Computed values

[rev-vdW-DF2] atomic H adsorbed on Al-terminated γ-TiAl(110) precovered with 8.8 Cl per nm², slab cell with a surface area of 1.37 nm² (remark: the surface itself rearranges; the layer rearranges into a lower form than its reference; an adsorbed state may be short-lived; the layer has a lower arrangement that the search missed; the search may have missed a lower arrangement of the layer; may include a further rebuilding of the surface; the layer is metastable): closest H(ads)–Ti(surf) contact = 1.90 Å, closest H(ads)–Al(surf) contact = 1.91 Å